r2SCAN+U gives WLa3O7 in P21/m a maximum magnetic moment on an individual atom of 0.41 μB, a magnetization of 0.00 T and an energetic preference for ferromagnetism over the lowest-lying alternative ordering of -48 meV per magnetic atom.

r²SCAN predicts that Al3Zr11CsSb2 in P4/mmm has a compression modulus of 54 GPa.

band alignment (HSE06, as a correction to r2SCAN+rVV10) gives the (131) surface of Li3YIn2S6 in C2/m (against: water) (remark: about 1.0 eV more on a face of like energy) a HER driving force of conduction-band electrons at pH 7 from HSE06 of 0.90 eV.

r²SCAN predicts that Hg9Au2PtPd6 in Cmmm has a V/N of 18 Å³/atom.